First-principles data

| Formula | Symmetry | System | Theory | Remark | Result | expt. |
|---|---|---|---|---|---|---|
| W3S4Se2 | Cm | 2D form, thickness 1 layer | RPBE | doubtful: it includes the strain energy of another functional's geometry | energy of formation -0.63 eV/atom | - |
| MgBC(11-20) surface | P-6m2 | 4.3 Å thick layer | DFT-PBEsol | - | work function 3.54 eV | - |
| ordered Hf0.5Ti0.5N | P-6m2 | - | DFT-PBEsol | - | energy of formation -1.86 eV/atom | - |
| chalcopyrite ZnSnP2 | I-42d | (110) surface, 4.0 Å film | DFT-PBE | - | electron affinity 4.10 eV | ZnSnP2 (chalcopyrite, I-42d): electron affinity = 4.25 eV |
| Al4CuPt | P4/mmm | neutral hydrogen at an interstitial site, supercell of 24 atoms | r2SCAN+rVV10 | - | density of states within about 0.4 eV of the Fermi level 0.305 states/eV per atom | - |
| GaAlCdSe4 | I-4 | - | DFT (LDA) | - | bulk modulus 42 GPa | - |
| PdPtTe4(001) surface | P21/c | 6.6 Å thick layer | DFT-PBEsol | - | electron affinity 4.63 eV | - |
| RuO2 | I41/amd | (110) surface, 4.0 Å film | PW91 | - | calculated band gap 0.00 eV | bulk RuO2 (phase not stated): band gap = 0 eV (metallic, no gap) |
| Y2O3(0001) surface | R-3c | 5.0 Å thick layer | HSE06@PBE | - | ionization energy 4.55 eV | - |
| antimonselite (Sb2Se3) | - | 2D form, thickness 1 layer | TPSS | - | calculated smallest direct gap 0.914 eV | bulk Sb2Se3 (Pnma): smallest direct gap = 1.22 eV |
| BaTe3 | P-421m | (100) surface, 11.9 Å film | DFT-PBEsol | - | electron affinity 4.04 eV | - |
| Ta4SiC3 | Pm-3m | - | MACE-MPA-0 (machine-learned potential) | - | energy of formation -0.19 eV/atom | - |